DFT results

r²SCAN+rVV10 gives initially bare 4H-SiC(11-20), after adsorbing 14.9 H per nm² (1.07 nm² cell) (remark: from a provisional projection) a mean H-C ICOHP for added hydrogen bonded to 1 C of -8.07 eV and a mean ICOBI per H–C bond, added H with 1 C neighbors of 0.90.
r²SCAN+rVV10 gives C(100)-(2×1):H diamond, one H per dimer atom, loaded with 1.0 adsorbed HCl per nm² (1.01 nm² surface cell) (remark: a rebuilt layer, which a real surface needn't reach; from a provisional projection) a mean H-C ICOHP for added hydrogen bonded to 1 C of -9.25 eV and a mean ICOBI per H–C bond, added H with 1 C neighbors of 0.90.